DFT results

L21 YbAu2In by r²SCAN → number of electrons in occupied 5d states per Yb atom 2.1, Yb 5d-band center vs. E_F (occupied states) -3.73 eV, number of electrons in occupied 4f states per Yb atom 13.7, Yb 4f-band center vs. E_F (occupied states) -0.30 eV, number of electrons in occupied 5d states per Au atom 9.6, Au 5d-band center vs. E_F (occupied states) -4.77 eV
LiAc3Cr2O9 (C2) by r2SCAN+U → magnitude of the Cr quadrupole coupling constant 30.2 MHz, position of the highest-frequency peak in the chromium NQR spectrum 15.1 MHz
CsAgGa2I8 (P-3, trigonal) by r2SCAN+rVV10 → volume per atom 39.4 Å³ per atom
MnCl2·H2O (Pnma, orthorhombic) by r2SCAN+U+rVV10 → m_e* 2.30 m_e